Simulation summary

Within r²SCAN, a near-interface Ge vacancy in SiO2/Si0.5Ge0.5(001) (Si0.5Ge0.5 pseudomorphic to Si) (6.4 Å deep in Si0.5Ge0.5 from interface 1, site coordinated by 2 Ge and 2 Si) (remark: one site in one model; a nearby site is lower; a lower state of another sort isn't counted; the same calculation in HSE06 missed its lab check) is found to have a (-1/-2) charge transition level above the VBM of Si0.5Ge0.5 of 0.32 eV.